{"compound": "Co2YLa", "space_group": "Amm2, no. 38", "system": "(010)-oriented surface, 4.0 Å slab", "method": "WC", "remark": "doubtful", "electronic DOS in a window of about ±0.2 eV centered on the Fermi energy [states/eV per atom]": 1.153}
{"compound": "Cu4Co", "system": "(0001) film, around 10 Å thick, {111} surface in the parent cubic setting", "method": "rVV10+SOC", "electronic DOS in a window of about ±0.2 eV centered on the Fermi energy [states/eV per atom]": 0.533, "largest atomic spin magnetic moment [Bohr magnetons]": 1.455, "largest absolute orbital contribution to an atom's magnetic moment [Bohr magnetons]": 0.054}
{"compound": "Mn8Co", "space_group": "I4/mmm", "method": "HSEsol", "remark": "not the ground state; doubtful: the cells may be in different spin or electronic states, so their differences needn't come from the stated change", "electronic DOS in a window of about ±0.2 eV centered on the Fermi energy [states/eV per atom]": 0.794}
{"compound": "SnPd2Ti2", "space_group": "R-3m, no. 166", "system": "(10-11)-oriented surface, 11.1 Å slab", "method": "hybrid DFT (HSE06)", "electronic DOS in a window of about ±0.2 eV centered on the Fermi energy [states/eV per atom]": 0.290, "spin polarization P close to the Fermi level [%]": 59.32, "largest atomic spin magnetic moment [Bohr magnetons]": 1.421}
{"compound": "Ta5Rh", "space_group": "Cmmm", "system": "(010) surface, 13.6 Å film", "method": "MS-PBEl", "electronic DOS in a window of about ±0.2 eV centered on the Fermi energy [states/eV per atom]": 0.946}
{"compound": "Co2PtNi", "space_group": "I4/mmm", "method": "DFT (r2SCAN)", "electronic DOS in a window of about ±0.2 eV centered on the Fermi energy [states/eV per atom]": 0.711, "mean Fermi velocity ⟨v_F⟩ [10⁵ m/s]": 4.415, "spin polarization P close to the Fermi level [%]": -61.19, "largest atomic spin magnetic moment [Bohr magnetons]": 2.071}
{"compound": "AlIrLu", "space_group": "P-62m, no. 189", "system": "(10-10)-oriented surface, 17.9 Å slab", "method": "r2SCAN+SOC", "electronic DOS in a window of about ±0.2 eV centered on the Fermi energy [states/eV per atom]": 0.614}
{"compound": "AlCuPtTi", "space_group": "F-43m, no. 216", "system": "(110)-oriented surface, 4.3 Å slab", "method": "mTASK", "electronic DOS in a window of about ±0.2 eV centered on the Fermi energy [states/eV per atom]": 0.539}
{"compound": "Y3Cu2", "space_group": "Cmmm", "system": "(100) surface, 8.9 Å film", "method": "MS0", "electronic DOS in a window of about ±0.2 eV centered on the Fermi energy [states/eV per atom]": 1.131}
{"compound": "Ni7PdFe4", "space_group": "P-1, no. 2", "system": "(001)-oriented surface, 18.4 Å slab", "method": "WC", "electronic DOS in a window of about ±0.2 eV centered on the Fermi energy [states/eV per atom]": 0.992, "spin polarization P close to the Fermi level [%]": -68.38, "largest atomic spin magnetic moment [Bohr magnetons]": 3.015}
{"compound": "NiCo3", "space_group": "Pmmn, no. 59", "system": "(100)-oriented surface, 4.0 Å slab", "method": "DFT-PBEsol", "electronic DOS in a window of about ±0.2 eV centered on the Fermi energy [states/eV per atom]": 0.962, "spin polarization P close to the Fermi level [%]": -63.61, "largest atomic spin magnetic moment [Bohr magnetons]": 1.786}
{"compound": "Ni5Pt3", "space_group": "P4/mmm, no. 123", "system": "(110)-oriented surface, 7.5 Å slab", "method": "DFT (r2SCAN)", "electronic DOS in a window of about ±0.2 eV centered on the Fermi energy [states/eV per atom]": 1.044, "spin polarization P close to the Fermi level [%]": -57.36, "largest atomic spin magnetic moment [Bohr magnetons]": 1.172}
{"compound": "Nb3VGa2C2", "space_group": "P3m1", "system": "(11-20) surface, 6.1 Å film", "method": "DFT (r2SCAN)", "electronic DOS in a window of about ±0.2 eV centered on the Fermi energy [states/eV per atom]": 0.645}
{"compound": "Pt", "space_group": "I4/mmm, no. 139", "method": "hybrid DFT (HSE06)", "electronic DOS in a window of about ±0.2 eV centered on the Fermi energy [states/eV per atom]": 0.896, "mean Fermi velocity ⟨v_F⟩ [10⁵ m/s]": 8.049}
{"compound": "Ir3B2", "space_group": "Fdd2", "system": "(010) surface, 9.0 Å film", "method": "hybrid DFT (HSE06)", "electronic DOS in a window of about ±0.2 eV centered on the Fermi energy [states/eV per atom]": 0.374}
{"compound": "Ga5Co2La", "space_group": "Immm, no. 71", "system": "(010)-oriented surface, 13.7 Å slab", "method": "hybrid DFT (HSE06)", "electronic DOS in a window of about ±0.2 eV centered on the Fermi energy [states/eV per atom]": 0.345}
{"compound": "WTa10", "space_group": "C2/m, no. 12", "system": "(001)-oriented surface, 12.3 Å slab", "method": "DFT (LDA)", "electronic DOS in a window of about ±0.2 eV centered on the Fermi energy [states/eV per atom]": 1.260}
{"compound": "Zn2IrGe", "system": "(0001) film, ca. 8 Å thick, in the ordered crystal's own setting", "method": "DFT-PBEsol", "electronic DOS in a window of about ±0.2 eV centered on the Fermi energy [states/eV per atom]": 0.224}
{"compound": "BaPtGe3", "space_group": "I4mm", "system": "(100) surface, 4.6 Å film", "method": "DFT (r2SCAN)", "electronic DOS in a window of about ±0.2 eV centered on the Fermi energy [states/eV per atom]": 0.620}
{"compound": "Pt8Mg", "space_group": "I4/mmm, no. 139", "system": "(110)-oriented surface, 17.6 Å slab", "method": "hybrid DFT (HSE06)", "electronic DOS in a window of about ±0.2 eV centered on the Fermi energy [states/eV per atom]": 0.706}
{"compound": "ZrNbSi", "space_group": "Pnma", "system": "(010) surface, 5.4 Å film", "method": "MS-PBEl", "electronic DOS in a window of about ±0.2 eV centered on the Fermi energy [states/eV per atom]": 0.857}
{"compound": "Zn2PdBa", "space_group": "Cmcm, no. 63", "method": "r2SCAN+SOC", "electronic DOS in a window of about ±0.2 eV centered on the Fermi energy [states/eV per atom]": 0.456}
{"compound": "In5NiRh4", "space_group": "P4/mmm, no. 123", "system": "(110)-oriented surface, 4.4 Å slab", "method": "r2SCAN+rVV10", "electronic DOS in a window of about ±0.2 eV centered on the Fermi energy [states/eV per atom]": 0.584}
{"compound": "Pd2Te", "system": "(001) film, about 12 Å thick, with Pt for the outermost Pd", "method": "DFT (LDA)", "electronic DOS in a window of about ±0.2 eV centered on the Fermi energy [states/eV per atom]": 0.511}